According to MACE-MPA-0 (machine-learned potential), Ga4AsP3 (space group P-43m) has a bulk modulus B_0 of 79 GPa.

At the r²SCAN level, a neutral Co-on-Al antisite (site 1 of 2) in CoPt2NiAl4 (space group Amm2) (32-atom supercell, +1.5% in-plane biaxial strain, (001)-oriented in the ordered crystal's frame) shows a density of states within about 0.4 eV of the Fermi energy of 0.387 states/eV per atom, an electron spin polarization in an energy window around E_F of -17.92 %, a net magnetic moment of the simulation cell (spin only) of 7.769 μB and a maximum site-projected spin moment of 1.820 μB.

According to revTPSS, the (010) surface of Ge5SSe2Te2 (space group Cm) (8.0 Å film) (remark: doubtful: it includes the strain energy of another functional's geometry) has a surface energy per unit area of 0.20 J m-2.

According to GGA-PBE, a neutral Sn vacancy in SnGe3 (space group P3m1) (supercell of 36 atoms) has a density of states within about 0.4 eV of the Fermi energy of 0.200 states/eV per atom.

At the MACE-MPA-0 (machine-learned potential) level, a neutral In vacancy (next to 6 Te) in In4Te3 (space group R-3m) (28-atom host supercell, In-rich regime) shows an energy of formation of 0.34 eV.

According to GGA-PBE, Mn on the Cr site in Z phase (NbCrN) (1/8 substitution) (remark: doubtful) has a lattice parameter along the a axis of 3.023 Å, a lattice parameter c of 7.352 Å, an average nearest-neighbor distance at the doped site of 1.982 Å and a change in average atomic volume of -0.287 %.

At the DFT-LDA level, PdNb2O3S3 (space group Cm) shows a density of states within about 0.2 eV of the Fermi energy of 0.129 states/eV per atom.

At the GGA-PBE level, Zn3CdTe4 (space group P-43m) shows a volume of 30.9 Å³/atom.

At the PBE+D3(BJ) level, a neutral F interstitial defect in WMoS2Se2 (space group P-6m2) (supercell of 24 atoms) shows a maximum host-atom displacement of 0.196 Å.

At the WC level, W on the Ta site (site 1 of 2) in Ta3Nb2C5 (space group C2/m) (16.7% W-doped) shows a density of states within about 0.4 eV of the Fermi energy of 0.343 states/eV per atom.

At the DFT-LDA level, Sc2InGaAl2N6 (space group Amm2) shows a hole effective mass (harmonic mean over directions) of 0.605 mₑ.

At the GGA-PBEsol level, Sb on the Te site in zinc-blende HgTe (1/16 substitution) shows a lattice parameter along the a axis of 6.508 Å, a mean distance between the dopant and its 4 nearest neighbours of 2.719 Å and a change in average atomic volume of -0.472 %.

According to GGA-PBEsol, an atomically thin sheet of Sn2ZrPtTe2S2Se4 (remark: doubtful) has an electron affinity of 4.91 eV.

At the PBE+D3(BJ) level, Sr2SnSbP2 (space group P4mm) (remark: doubtful) shows a density of states within about 0.4 eV of the Fermi energy of 0.255 states/eV per atom.

According to WC, a (010)-oriented HfTiN2 surface (space group Pmmn) (8.8 Å thick film) has a calculated bandgap energy of 0.00 eV.

At the DFT-LDA level, an atomically thin sheet of Sc2Te3 (space group R-3m) (number of layers: 3) shows an electron affinity of 5.16 eV.